First-principles data

compound; symmetry; theory; remark; result
orthorhombic MgF2; Imma, No. 74; r2SCAN; -; distance to the next valence band 0.02 eV
half-Heusler YPdSb; -; r2SCAN; -; "shear modulus 47.6 GPa; Young's modulus 123 GPa; Poisson ratio 0.29; density 7.41 g/cm³; hydrostatic bulk modulus 95.6 GPa; universal anisotropy index 0.02"
triclinic Pd3InP; P1, No. 1; r2SCAN; -; "electrons per atom (filled shells, Pd 4d) 9.2; band centre from the Fermi level (filled shells, Pd 4d) -3.37 eV; electrons per atom (filled shells, In 5s) 1.2; band centre from the Fermi level (filled shells, In 5s) -5.93 eV; electrons per atom (filled shells, In 5p) 1.9; band centre from the Fermi level (filled shells, In 5p) -3.51 eV"
orthorhombic FrSm2CuS4; Cmcm, No. 63; HSE06; 4f levels left out; "computed least direct gap 1.84 eV; computed band gap with spin-orbit coupling 1.79 eV; computed least direct gap with spin-orbit coupling 1.82 eV"
monoclinic La3RuIn; P2_1/m, No. 11; r2SCAN; -; "plasma frequency 2.34 eV; rms Fermi velocity 3.01 ×10⁵ m/s; resistivity times mean free path 29.1 ×10⁻¹⁶ Ω m²; lowest plasma frequency 2.02 eV; highest plasma frequency 2.50 eV; resistivity times mean free path along best axis 25.9 ×10⁻¹⁶ Ω m²"
hexagonal RbPaTe3; P6_3/mmc, No. 194; r2SCAN+rVV10; -; computed band gap 0.09 eV
tetragonal V2CrFe; P4/mmm, No. 123; r2SCAN; -; "permittivity at 633 nm (ε1) 9.7; permittivity at 633 nm (ε2) 26"
orthorhombic Li5BSe4; Pmmn, No. 59; r2SCAN; -; mean electron mass 0.72 electron masses
orthorhombic ZnSb2O(PO4)2; P2_12_12_1, No. 19; r2SCAN; -; "computed least direct gap 4.24 eV; computed band gap with spin-orbit coupling 4.18 eV"
triclinic Bi6CdNb3O18; P1, No. 1; r2SCAN; -; net spin moment (with spin-orbit coupling) 1.00 μB per formula unit
monoclinic Ag2HgTcF8; P2/m, No. 10; r2SCAN; -; "electron mass (at 3° from [101]) 0.46 m_e; electron mass (along [10−1]) 0.88 m_e; electron mass (along b) 0.93 m_e"
orthorhombic CsTbZnS3; Cmcm, No. 63; r2SCAN+rVV10; -; distance to the next valence band 0.00 eV